Calculated properties

We ran vdW-DF-cx on the Pd4Ti(110) surface [I4/m] (4.4 Å film) and found that its mean density of states in a window of roughly ±0.2 eV centred on E_F is 1.056 states/eV per atom. When Li substituting for Cd in CdZn4Te5 [Cm] (1 in 5) is calculated with HSE06, the computed E_LUMO − E_HOMO is 0.000 eV. When In6Au2Pd [Immm] is calculated with r2SCAN, the unit-cell parameter a is 4.622 Å, the b lattice parameter is 6.504 Å, the c is 13.79 Å, the ρ is 9.530 g/cc, the mean nearest-neighbor separation is 2.784 Å and the minimum interatomic distance is 2.761 Å. When Nb8Fe [Fmmm] is calculated with MEAM (force field), the cell volume per atom is 17.2 Å³/atom.